| Formula | Case | Theory | Remark | O 1s BE shift (initial state only) vs. mean O BE of the defect-free film [eV] | Initial-state O 1s core-level binding energy shift relative to the same atom in the defect-free structure [eV] |
|---|---|---|---|---|---|
| InGaZnO4 (amorphous) | O atom (bonded to 1 In, 1 Ga and 2 Zn; 2.76 Å from the defect) at interstitial H (charge -1; as H on metal; nearest metals Zn at 1.8 Å, Ga at 1.8 Å, In at 2.1 Å, In at 2.7 Å and Zn at 3.1 Å) | DFT (r2SCAN) | not checked against measurements; a learned potential made the glass; usually not the lowest form at this charge; without the cell's charged background, about 0.2 eV higher per unit of positive charge; with the core hole its sign may differ | -0.29 | -0.16 |